First-principles data

| compound | system | method | remark | result |
|---|---|---|---|---|
| SiH3I(ads) on CoSi2(111) with Si termination | - | rev-vdW-DF2 | - | change in zero-point energy upon adsorption 0.02 eV; net adsorbate charge (Bader partitioning of the electron density) 0.05 e; adsorbate-induced work function change, one adsorbate per 1.12 nm² -0.37 eV; harmonic ν_max of the adsorbate 2194 cm⁻¹ |
| OH adsorbed on amorphous Si2N2O with 1.7 NH2, 3.4 OH and 3.4 NH per nm² | associative (non-dissociative) adsorption at 0.85 nm⁻² | r2SCAN+rVV10 | one small patch, and a learned potential made the glass; the surface is metastable, as it has a lower form; a bond of the surface opens | distortion energy of the surface on adsorption 4.26 eV; adsorbate distortion energy 0.00 eV; interaction energy between the deformed adsorbate and the deformed surface -6.75 eV; nonlocal vdW term of the adsorption energy -0.11 eV; change in zero-point energy upon adsorption 0.17 eV; highest-frequency harmonic mode of the adsorbate 3642 cm⁻¹ |
| F_Si in NiSi(111) (Ni/Si-terminated, site depth 4.9 Å) | shortest axis b, longest axis c | r2SCAN+rVV10 on rescaled rev-vdW-DF2 geometries | the same calculation in rev-vdW-DF2 missed its lab check on pure metals | substitution energy ΔE_sub (F source: HF gas minus 0.5 H2, Si sink: solid Si) 2.66 eV |
| [Ta(C3H7NO2)(OH)5]⁰(aq) | octahedral, singlet, ligand bound by 1 carboxyl O, protonated at amine N; ligand, in any protonation state: β-alaninate | B3LYP-D4/C-PCM with 12 explicit outer waters | - | mean length of the Ta–O bonds to the ligand's carboxyl donors 2.160 Å; ⟨r(Ta–OOH)⟩ 1.979 Å; total number of HBs donated to the outer solvating waters 4; number of H-bonds accepted by the solute from the outer waters 6 |
| amorphous SiO2 with 4.1 F per nm² | etch step (*O)2SiF2 + HF(g) → (*O)SiF3 + *OH (HF breaking the Si-O back bond), at the Si that starts bonded to F at 1.56, F at 1.58, O at 1.60 and O at 1.61 Å, whose 1.61 Å bond breaks, 1.45 nm² cell | r2SCAN+rVV10 | one patch of a glass that a learned potential made; one site of one small amorphous model; the surface is metastable, as it has a lower form | interatomic distance between the newly bonded Si and F atoms in the product 1.57 Å; interatomic distance between the newly bonded O and H atoms in the product 0.96 Å |
| MoOCl3(a) → MoOCl2(a) + Cl(a) on the Mo(321) facet | - | harmonic transition-state theory on r2SCAN+rVV10//rev-vdW-DF2 | the same calculation in rev-vdW-DF2 missed its lab check on barriers; it probably has a faster way to split; no saddle, as the path falls straight to the products | log10 k_fwd (s⁻¹) at 200 °C 12.6; log10 k_fwd (s⁻¹) at 300 °C 12.6; log10 k_fwd (s⁻¹) at 400 °C 12.6; lg(k_rev/s⁻¹) at 300 °C, site-normalised, unit coverages 5.4; base-10 logarithm of the reactive sticking coefficient at 300 °C 0.0 |
| surface reaction Ru(C2H5)(CO)2_ads → Ru(CO)2_ads + C2H5_ads over Ru(10-15) | - | optB88-vdW//rev-vdW-DF2 | the same calculation in rev-vdW-DF2 missed its lab check | Ea from the adsorbed reactant 0.15 eV |
| N-for-O substitution in amorphous Ga-Zn oxide with 2 Ga to every 1 Zn | relative to half a molecule each of N2 and O2, electron chemical potential at the CBM, O site with original nearest neighbours Ga at 1.85, 2.03 Å and Zn at 2.12, 2.15 Å | r2SCAN | a learned potential made the glass; not checked against measurements, and a related check on crystals missed; a single hole may be bound too weakly; one site in one model | charged-state formation energy (q = 0) 4.61 eV |